Calculated properties

[DFT-PBEsol] monoclinic SiCO4 (space group P21), +1.6% biaxial strain in the (010) plane: energy relative to the unstrained structure = 2.756 meV atom⁻¹, mean biaxial stress (tension positive) = 2.514 GPa
[CHGNet 0.3.0 (machine-learned potential)] tetragonal Zn2CdS2Se (space group I-4m2), -1% uniaxial strain along [100]: energy relative to the unstrained structure = 0.347 meV atom⁻¹, stress along the uniaxial loading direction (positive for tension) = -0.450 GPa
[PET-OMat-S (machine-learned potential)] tetragonal ordered CdS0.5Te0.5 (space group P-4m2), +1.5% biaxial strain in the (110) plane: energy relative to the unstrained structure = 1.721 meV atom⁻¹, mean biaxial stress (tension positive) = 0.595 GPa
[DFT (r2SCAN)] orthorhombic RuVO4 (space group Cmmm), +2.4% uniaxial strain along [001] (remark: doubtful: it includes the strain energy of another functional's geometry): energy relative to the unstrained structure = 5.180 meV atom⁻¹
[PET-OMAD-S (machine-learned potential)] tetragonal Zr2PbBaO6 (space group P4/mmm), -1.6% uniaxial strain along [001]: energy relative to the unstrained structure = 3.363 meV atom⁻¹, stress along the uniaxial loading direction (positive for tension) = -4.768 GPa
[DFT (r2SCAN)] MgZnO2 (space group Pmc21), +1% uniaxial strain along [100]: energy relative to the unstrained structure = 0.466 meV atom⁻¹, stress along the uniaxial loading direction (positive for tension) = 1.262 GPa
[rev-vdW-DF2] trigonal MgPb2S2Se (space group P-3m1), +3% biaxial strain in the (0001) plane, other dimensions held: energy relative to the unstrained structure = 16.62 meV atom⁻¹, mean biaxial stress (tension positive) = 3.301 GPa
[DFT (r2SCAN)] Sr3HfZr2O9 (space group P4/mmm), +1% uniaxial strain along [001]: energy relative to the unstrained structure = 1.297 meV atom⁻¹, stress along the uniaxial loading direction (positive for tension) = 3.083 GPa
[DFT-PBEsol] AgBiPCl, sheet, +1% biaxial strain in its plane: energy relative to the unstrained structure = 0.331 meV atom⁻¹, average in-plane stress σ2D (+ tensile, − compressive) = 0.034 N/m
[DFT-PBEsol] trigonal NaK2Cl3 (space group P-3m1), +1.5% biaxial strain in the (0001) plane, other dimensions held: energy relative to the unstrained structure = 1.245 meV atom⁻¹, mean biaxial stress (tension positive) = 0.632 GPa
[DFT-PBEsol] BaO6BrCl (space group Cc), +1.6% biaxial strain in the (010) plane: energy relative to the unstrained structure = 1.041 meV atom⁻¹, mean biaxial stress (tension positive) = 0.698 GPa
[PET-OMAD-S+D3(BJ) (machine-learned potential)] trigonal ordered In0.25Ga0.75Se0.75S0.25 (space group P3m1), +2% biaxial strain in the (0001) plane: energy relative to the unstrained structure = 6.235 meV atom⁻¹, mean biaxial stress (tension positive) = 2.099 GPa
[PET-MAD-S 1.6 (machine-learned potential)] ordered SnS0.5Se0.5, 2D sheet, +0.8% uniaxial strain in its plane, at right angles to a shortest lattice vector: energy relative to the unstrained structure = 0.174 meV atom⁻¹, 2D uniaxial stress σ (positive in tension) = 0.162 N/m
[GFN1-xTB (tight binding)] trigonal platinum(IV) sulfide (space group P-3m1), -1.5% uniaxial strain along [11-20], other dimensions held: energy relative to the unstrained structure = -56.60 meV atom⁻¹, stress along the uniaxial loading direction (positive for tension) = 1.774 GPa
[GFN1-xTB (tight binding)] GeTi3O8 (space group R3m), +1.2% biaxial strain in the (0001) plane: energy relative to the unstrained structure = 2.116 meV atom⁻¹, mean biaxial stress (tension positive) = 1.348 GPa
[DFT (r2SCAN)] ScCu2InO4 (space group C2/m), +1.5% uniaxial strain along [001], other dimensions held: energy relative to the unstrained structure = 1.542 meV atom⁻¹, stress along the uniaxial loading direction (positive for tension) = 2.807 GPa